DFT results

DFT-r2SCAN run on Sr₅(BO₃)₃F (Pnma, orthorhombic) finished: wavenumber ν̃ of the most intense IR line = 1224 cm⁻¹, band strength A of the most intense IR absorption = 2784 km/mol, total integrated IR intensity = 10953 km/mol, highest polar LO phonon frequency = 1347 cm⁻¹
HSE06 + SOC run on MgZnSi₂As₄ (I-4, tetragonal), free carriers (electrons) finished: thermopower S with 1e+18 carriers/cm³ at 300 K = -373 uV/K, thermopower S with 1e+19 carriers/cm³ at 300 K = -190 uV/K, thermopower S with 1e+20 carriers/cm³ at 300 K = -108 uV/K, thermopower S with 1e+21 carriers/cm³ at 300 K = -40 uV/K
r2SCAN+U and HSE06 run on zinc nickel iridium oxide (ZnNi₂IrO₆) (R3, rhombohedral) finished: stiffness matrix element C11 = 278 GPa, stiffness matrix element C12 = 140 GPa, stiffness matrix element C13 = 115 GPa, stiffness matrix element C33 = 246 GPa, stiffness matrix element C44 = 57.7 GPa, stiffness matrix element C14 = 18.5 GPa
r2SCAN + SOC run on Ba2CaSnSe4 (P2/m), holes finished: thermopower S with 1e+18 carriers/cm³ at 900 K = 734 uV/K, thermopower S with 1e+19 carriers/cm³ at 900 K = 536 uV/K, thermopower S with 1e+20 carriers/cm³ at 900 K = 340 uV/K, thermopower S with 1e+21 carriers/cm³ at 900 K = 151 uV/K
DFT-r2SCAN run on Ba5Ta2O9(O2) (C2/c) (remark: has imaginary modes) finished: optical permittivity ε_opt = 3.90, n = 1.98, birefringence δ = 0.039, below-bandgap Fresnel reflectance = 0.107, electronic dipole polarizability = 34.3 Å³ per formula unit, highest polar LO phonon frequency = 810 cm⁻¹
r2SCAN+rVV10 run on SrYScTe4 (P2/m) finished: square root of the a-axis mean-square displacement of Sr at 298 K = 0.125 Å, Sr rms displacement from equilibrium along b, ⟨u_b²⟩^(1/2), at 298 K = 0.104 Å, rms thermal displacement of Sr atoms parallel to c at 298 K = 0.103 Å, square root of the a-axis mean-square displacement of Y at 298 K = 0.102 Å, Y rms displacement from equilibrium along b, ⟨u_b²⟩^(1/2), at 298 K = 0.097 Å, rms thermal displacement of Y atoms parallel to c at 298 K = 0.113 Å
HSE06 + SOC run on Ba3MgGe2 (Ibam) finished: intrinsic c-axis conductivity per unit relaxation time (σc/τ) at T = 300 K = 0.00026 ×10¹⁸ per Ω m s, intrinsic c-axis conductivity per unit relaxation time (σc/τ) at T = 600 K = 0.080 ×10¹⁸ per Ω m s, intrinsic c-axis conductivity per unit relaxation time (σc/τ) at T = 900 K = 0.66 ×10¹⁸ per Ω m s
DFT-HSE06 run on MoN₂F₄ (P-1, triclinic) finished: optical permittivity ε_opt = 2.17, n = 1.47, birefringence δ = 0.198, below-bandgap Fresnel reflectance = 0.036, electronic dipole polarizability = 7.32 Å³ per formula unit